Computed values

Formula  System  Theory  Remark  log10 of the pre-exponential factor for the reaction from the adsorbed state in s⁻¹ at 250 °C  log10[k(250 °C)/s⁻¹] for the adsorbed precursor state reacting
pristine TiN(100)  reaction [C2H5O]* + Ru(tmm)(CO)3 → [C2H5O]Ru(tmm)(CO)2* + CO (Ru(tmm)(CO)3 = tricarbonyl(trimethylenemethane)ruthenium) at a full inhibitor layer of ethanol (bound by EtOH → C2H5O* + ½ H2; 6.7 per nm²), 1.78 nm² periodic slab, gas held at 10 Pa  transition-state theory on r2SCAN+rVV10  not checked against measurements; from a constrained structure, not a true saddle; its electronic state is in doubt; with estimated vibrations  11.3  -38.5